Task: estimate the PBE+U result for LiMnNi4O8 in No. 119.
Answer: lattice parameter a 5.760 Å and c-axis length 8.589 Å

Q: What does DFT (PBE) give for Cr2Ni6As3 in No. 59?
A: The lattice parameter a is 3.592 Å, the b-axis lattice constant is 13.17 Å and the c-axis length is 5.867 Å.

Q: What does DFT (PBE) give for Zn3Ge3P4Cl4 in Imm2?
A: The lattice parameter a is 7.556 Å, the b-axis lattice constant is 8.104 Å, the c-axis length is 10.30 Å, the mass density is 3.580 g/cm3 and the average nearest-neighbor distance is 2.418 Å.

Q: What does DFT (PBE) give for CuBiPCl in No. 160 (at p = 1 GPa)?
A: The lattice parameter a is 3.841 Å, the c-axis length is 24.52 Å, the mass density is 5.391 g/cm3, the average nearest-neighbor distance is 2.361 Å and the average distance from the P site to its first coordination shell is 2.190 Å.

Q: What does DFT (PBEsol) give for GeSiO4 in No. 5?
A: The lattice parameter a is 4.980 Å, the b-axis lattice constant is 8.892 Å, the c-axis length is 8.457 Å, the mass density is 2.922 g/cm3, the average nearest-neighbor distance is 1.649 Å and the lattice angle β of the conventional cell is 91.42 degrees.

Q: What does DFT (PBEsol) give for InGaN2 in P3m1 (+1.5% biaxial strain in the (0001) plane)?
A: The lattice parameter a is 3.404 Å, the c-axis length is 16.35 Å, the mass density is 6.452 g/cm3, the average nearest-neighbor distance is 2.013 Å, the minimum first-shell distance around Ga is 1.928 Å and the largest Ga–ligand distance in the first coordination shell is 2.046 Å.

Q: What does PBE+U give for Sr6Co2Rh3O15 in No. 155?
A: The lattice parameter a is 9.657 Å and the c-axis length is 13.06 Å.

Task: estimate the DFT (PBE) result for a sheet of HfTiS2Se2 (+1.6% uniaxial strain along a shortest lattice vector).
Answer: lattice parameter a 3.658 Å, b-axis lattice constant 6.209 Å, average nearest-neighbor distance 2.513 Å, vertical height h between the lowest and highest atoms 3.007 Å, minimum first-shell distance around Se 2.563 Å and largest Se–ligand distance in the first coordination shell 2.696 Å

Q: What does DFT (PBEsol) give for HfZr2GeO8 in No. 25?
A: The lattice parameter a is 3.507 Å, the b-axis lattice constant is 3.519 Å, the c-axis length is 10.50 Å, the mass density is 7.197 g/cm3 and the average nearest-neighbor distance is 2.008 Å.

Task: estimate the DFT (PBEsol) result for Ta3SnS6 in No. 193 (under biaxial strain of -0.8% in the (11-20) plane).
Answer: lattice parameter a 5.699 Å, c-axis length 14.38 Å, mass density 6.971 g/cm3, average nearest-neighbor distance 2.488 Å, minimum first-shell distance around Ta 2.451 Å and largest Ta–ligand distance in the first coordination shell 2.479 Å

Q: What does DFT (PBE) give for Fe3Cu7Sn3 in P63?
A: The lattice parameter a is 7.292 Å and the c-axis length is 8.106 Å.

Q: What does DFT (PBEsol) give for PbSn2C3 in No. 156?
A: The lattice parameter a is 3.606 Å, the c-axis length is 8.845 Å, the mass density is 8.015 g/cm3, the average nearest-neighbor distance is 2.187 Å, the minimum first-shell distance around Pb is 2.236 Å and the largest Pb–ligand distance in the first coordination shell is 2.284 Å.